DFT results

crystal, space group, functional, density of states within about 0.4 eV of the Fermi energy [states/eV per atom]
AlTa₄B₁₀, P6/mmm, LDA+SOC, 0.261